Calculated properties

Within RPBE//rev-vdW-DF2, hfac adsorbed on Ir(211) (hfac: hexafluoroacetylacetonate) (remark: the same calculation in rev-vdW-DF2 missed its lab check) is found to have a formation energy (against H2O(g), CH4(g), HF(g) and H2(g)) of 10.66 eV.
Within optB88-vdW//rev-vdW-DF2, Co(CO)3 on Co/Si-terminated CoSi(100) (remark: the same calculation in rev-vdW-DF2 missed its lab check; some starts fell apart, so it may be short-lived) is found to have a formation energy (against Co(s), CH4(g), H2O(g) and H2(g)) of 3.28 eV.
ring fragment cyclo[CH(SiI)CHCHCHCH] adsorbed on the Si-terminated NbSi2(10-12) facet was studied in RPBE//rev-vdW-DF2 (remark: the same calculation in rev-vdW-DF2 missed its lab check), where its formation energy (against HI(g), SiH4(g), CH4(g) and H2(g)) equals 5.87 eV.
Within RPBE//rev-vdW-DF2, WF2 on tetragonal WSi2(112) with Si termination (remark: the same calculation in rev-vdW-DF2 missed its lab check; some starts fell apart, so it may be short-lived) is found to have a formation energy (against W(s), HF(g) and H2(g)) of -1.03 eV.
oxygen interstitial defect in a-In-Zn-O, In/Zn = 1/5 (at a site where it rests at charge 0 as a peroxide ion, with O bonded to Zn at 1.99 Å, Zn at 2.01 Å, Zn at 2.30 Å, and O bonded to Zn at 1.96 Å, Zn at 2.05 Å, Fermi level at the conduction band minimum, against ½O2) was studied in DD-PBE0 (remark: a learned potential made the glass; not checked against measurements, and a related check on crystals missed; a single hole may be bound too weakly; one site in one model), where its formation energy (charge -1) equals 0.70 eV.
Ta(N(CH3)2) adsorbate on Al3Ta(110) with Al termination was studied in RPBE//rev-vdW-DF2 (remark: the same calculation in rev-vdW-DF2 missed its lab check), where its formation energy (against Ta(s), CH4(g), NH3(g) and H2(g)) equals 2.93 eV.
SiHI adsorbed on Co/Si-terminated CoSi2(110) was studied in rev-vdW-DF2 (remark: this method missed its lab check), where its formation energy (against SiH4(g), HI(g) and H2(g)) equals -1.69 eV.
oxygen interstitial defect in a-Ga-Zn-O, Ga/Zn = 1/2 (at a site where it rests at charge 0 as a peroxide ion, with O bonded to Ga at 1.95 Å, Zn at 2.07 Å, Zn at 2.25 Å, and O bonded to Zn at 2.07 Å, Zn at 2.09 Å, Fermi level at the conduction band minimum, against ½O2) was studied in hybrid DFT (HSE06) (remark: a learned potential made the glass; not checked against measurements, and a related check on crystals missed; one site in one model), where its formation energy (charge 0) equals 0.80 eV and its formation energy (charge -2) equals -2.23 eV.
Within RPBE//rev-vdW-DF2, adsorbed CNC(CH3)NC on Co(0001) (remark: the same calculation in rev-vdW-DF2 missed its lab check) is found to have a formation energy (against CH4(g), NH3(g) and H2(g)) of 6.91 eV.
a Ga vacancy near the interface of Al2O3 on GaN(0001) (4.2 Å into the GaN from interface 2, the N face, (000-1), of GaN against Al2O3, at a site bonded to 4 N, Fermi level at the VBM of GaN, against α-Ga) was studied in DFT (r2SCAN) (remark: one site in one model; a broken-symmetry spin state; not checked against measurements), where its formation energy (charge +1) equals 7.37 eV.
nitrogen incorporated in place of oxygen in an amorphous oxide of In, Ga and Zn in the atomic ratio 3:1:1 (at an O site originally bonded to Zn at 2.00 Å, Zn at 2.06 Å, In at 2.12 Å, In at 2.21 Å, Fermi level at the conduction band minimum, against ½N2 and ½O2) was studied in hybrid DFT (HSE06) (remark: a learned potential made the glass; not checked against measurements, and a related check on crystals missed; a single hole may be bound too weakly; one site in one model), where its formation energy (charge 0) equals 4.83 eV.
Within HISS, nitrogen incorporated in place of oxygen in an amorphous oxide of In, Ga and Zn in the atomic ratio 2:1:1 (at an O site originally bonded to Zn at 1.94 Å, In at 2.12 Å, In at 2.14 Å, In at 2.19 Å, Fermi level at the conduction band minimum, against ½N2 and ½O2) (remark: a learned potential made the glass; not checked against measurements, and a related check on crystals missed; one site in one model) is found to have a formation energy (charge +1) of 6.28 eV and a formation energy (charge -1) of 3.70 eV.
Within rev-vdW-DF2, CHCC/ε-TaN(10-11) (N-terminated surface) (remark: this method missed its lab check) is found to have a formation energy (against CH4(g) and H2(g)) of 3.39 eV.
one added water molecule (whole or as two hydroxyls) in amorphous In-Ga-Zn oxide (In:Ga:Zn = 5:1:3) (at a site beside a void where it rests at charge 0 as two hydroxyls, with O bonded to In at 2.09 Å, In at 2.21 Å, and O bonded to Zn at 2.06 Å, In at 2.16 Å, In at 2.45 Å, Fermi level at the conduction band minimum, against water vapour) was studied in DD-PBE0 (remark: a learned potential made the glass; not checked against measurements, and a related check on crystals missed; without dispersion; one site in one model; includes a lasting rearrangement of the glass), where its formation energy (charge 0) equals -1.22 eV.
oxygen vacancy in amorphous In–Ga–O (In:Ga = 1:1) (mean over sites, Fermi level at the conduction band minimum, against ½O2) was studied in HISS (remark: a learned potential made the glass; not checked against measurements), where its formation energy (charge +2) equals 4.09 eV.
fluorine substituting for oxygen in amorphous indium gallium oxide with In:Ga = 2:1 (at an O site originally bonded to In at 2.08 Å, In at 2.14 Å, In at 2.15 Å, In at 2.40 Å, Fermi level at the conduction band minimum, against ½F2 and ½O2) was studied in DFT (r2SCAN) (remark: a learned potential made the glass; not checked against measurements; one site in one model), where its formation energy (charge +1) equals -1.70 eV.
TiHCpCl2 adsorbed on Al-terminated Al3Ti(110) was studied in optB88-vdW//rev-vdW-DF2 (remark: the same calculation in rev-vdW-DF2 missed its lab check), where its formation energy (against Ti(s), CH4(g), HCl(g) and H2(g)) equals 0.32 eV.
MoBr* on B-precovered Mo(110), 23.2 B nm⁻² (1.12 nm² cell) was studied in r2SCAN+rVV10//rev-vdW-DF2 (remark: the same calculation in rev-vdW-DF2 missed its lab check on clean surfaces), where its formation energy (against Mo(s), HBr(g) and H2(g)) equals -3.32 eV.
Within RPBE//rev-vdW-DF2, Hf(HCl)NCl3 on Hf/N-terminated HfN(100) (remark: the same calculation in rev-vdW-DF2 missed its lab check; the program warned about an electronic state) is found to have a formation energy (against Hf(s), HCl(g), NH3(g) and H2(g)) of -6.89 eV.
Within DFT (r2SCAN), a vacancy of Ti in amorphous TiN (mean over sites) (remark: not checked against measurements; a learned potential made the glass; sites were chosen for an easy hop of the host's atom) is found to have a formation energy (against bulk Ti) of 2.52 eV.
a-In-Ga-Zn-O (In:Ga:Zn = 1:3:6) containing an F_i defect (at a site where it rests at charge -1 as a fluoride ion, with F bonded to In at 2.11 Å, Zn at 2.16 Å, Zn at 2.26 Å, Fermi level at the conduction band minimum, against ½F2) was studied in HSE06 (relaxed in HSE06) (remark: a learned potential made the glass; not checked against measurements; one site in one model), where its formation energy (charge -1) equals -3.29 eV.
SiF* on Si-terminated C54-TiSi2(111) precovered with 17.6 Si*/nm² (1.36 nm² cell) was studied in RPBE//rev-vdW-DF2 (remark: the same calculation in rev-vdW-DF2 missed its lab check on clean surfaces; the surface itself rearranges; the layer rearranges into a lower form than its reference; the layer has a lower arrangement that the search missed; the search may have missed a lower arrangement of the layer), where its formation energy (against HF(g), SiH4(g) and H2(g)) equals -1.19 eV.
Within optB88-vdW//rev-vdW-DF2, SiC adsorbed on Al/Co-terminated CoAl(110) (remark: the same calculation in rev-vdW-DF2 missed its lab check) is found to have a formation energy (against CH4(g), SiH4(g) and H2(g)) of 1.61 eV.
interstitial C near the interface of SiO2 on 4H-SiC(11-20) (4.7 Å into the amorphous SiO2 from interface 1, bonded to 2 O + 1 Si at charge +2, bonded to 1 O + 2 Si at charge -2, Fermi level at the VBM of 4H-SiC, against graphite) was studied in hybrid DFT (HSE06) (remark: one site in one model; not converged with the cell's size; not checked against measurements), where its formation energy (charge -1) equals 7.21 eV and its formation energy (charge -2) equals 10.80 eV.